Relaxed structures from a DFT study of the reaction Ru(dmpd)2* → Ru(CH3C(CH2)CHC(CH2)CH2)(dmpd)* + H* on Ru(10-15) precovered with 5.9 NH per nm²

They can include metastable forms and reference structures, such as a clean host or a free molecule. Learned potentials proposed many of the starting structures, and made any amorphous part.

A slab (H10N10Ru100), relaxed in rev-vdW-DF2 with the first 50 atoms held:
120
Lattice="14.2115 0 0 -6.4626 11.9131 0 0 0 25" pbc="T T F"
Ru 7.378 0.919 6
Ru 6.086 3.301 6
Ru 4.793 5.684 6
Ru 3.501 8.067 6
Ru 2.208 10.449 6
Ru 0.273 0.148 6.134
Ru -1.02 2.53 6.134
Ru -2.312 4.913 6.134
Ru -3.605 7.296 6.134
Ru -4.897 9.678 6.134
Ru 4.793 1.058 6.803
Ru 3.501 3.441 6.803
Ru 2.208 5.824 6.803
Ru 0.916 8.206 6.803
Ru -0.377 10.589 6.803
Ru 11.899 0.287 6.937
Ru 10.607 2.67 6.937
Ru 9.314 5.053 6.937
Ru 8.022 7.435 6.937
Ru 6.729 9.818 6.937
Ru 2.208 1.198 7.607
Ru 0.916 3.581 7.607
Ru -0.377 5.963 7.607
Ru -1.669 8.346 7.607
Ru -2.962 10.729 7.607
Ru 9.314 0.427 7.741
Ru 8.022 2.81 7.741
Ru 6.729 5.192 7.741
Ru 5.437 7.575 7.741
Ru 4.144 9.957 7.741
Ru -0.377 1.338 8.411
Ru -1.669 3.72 8.411
Ru -2.962 6.103 8.411
Ru -4.254 8.485 8.411
Ru -5.547 10.868 8.411
Ru 6.729 0.567 8.544
Ru 5.437 2.949 8.544
Ru 4.144 5.332 8.544
Ru 2.852 7.714 8.544
Ru 1.559 10.097 8.544
Ru 11.25 1.477 9.214
Ru 9.957 3.86 9.214
Ru 8.665 6.242 9.214
Ru 7.372 8.625 9.214
Ru 6.08 11.008 9.214
Ru 4.144 0.706 9.348
Ru 2.852 3.089 9.348
Ru 1.559 5.471 9.348
Ru 0.267 7.854 9.348
Ru -1.026 10.237 9.348
Ru 8.673 1.618 10.013
Ru 7.397 4.005 10.041
Ru 6.074 6.396 10.012
Ru 4.798 8.757 10.007
Ru 3.518 11.161 10.045
Ru 1.567 0.841 10.124
Ru 0.267 3.238 10.112
Ru -1.015 5.606 10.108
Ru -2.319 7.995 10.116
Ru -3.614 10.373 10.139
Ru 6.078 1.742 10.782
Ru 4.768 4.143 10.782
Ru 3.501 6.526 10.787
Ru 2.204 8.895 10.803
Ru 0.896 11.292 10.806
Ru 13.164 0.976 10.934
Ru 11.923 3.384 10.942
Ru 10.584 5.738 10.933
Ru 9.312 8.134 10.938
Ru 8.022 10.518 10.936
Ru 3.438 1.888 11.605
Ru 2.168 4.227 11.605
Ru 0.866 6.656 11.603
Ru -0.436 9.02 11.572
Ru -1.707 11.403 11.589
Ru 10.621 1.087 11.839
Ru 9.288 3.533 11.843
Ru 8.047 5.844 11.832
Ru 5.409 10.694 11.843
Ru 6.749 8.289 11.879
Ru 0.879 2.074 12.322
Ru -0.331 4.445 12.322
Ru -1.652 6.755 12.313
Ru -2.856 9.195 12.361
Ru -4.177 11.657 12.377
Ru 6.573 3.599 12.484
Ru 2.77 10.756 12.474
Ru 5.288 5.899 12.592
Ru 7.855 1.187 12.66
Ru 3.978 8.34 12.671
Ru 12.659 2.24 13.107
Ru 11.361 4.627 13.105
Ru 5.399 1.385 13.242
N 9.534 2.074 13.203
Ru 4.141 3.786 13.229
N 6.937 6.777 13.206
Ru 10.052 6.938 13.197
N 5.631 9.274 13.235
Ru 8.832 9.414 13.221
Ru 7.421 11.789 13.193
Ru 2.81 6.16 13.251
N 11.886 0.314 13.429
N 9.327 5.022 13.427
Ru 1.557 8.553 13.358
Ru 0.265 10.95 13.361
N -3.727 8.643 14.092
N -5.13 11.219 14.098
H 9.87 2.255 14.159
H 7.243 6.91 14.179
H 5.931 9.473 14.199
H 11.384 0.017 14.278
H 8.804 4.769 14.277
N 6.891 0.776 14.417
N 3.102 7.75 14.419
N 0.9 9.743 14.731
H -3.27 8.838 14.991
H -4.72 11.492 14.998
H 7.201 0.946 15.38
H 3.408 7.914 15.385
H 1.362 9.989 15.617
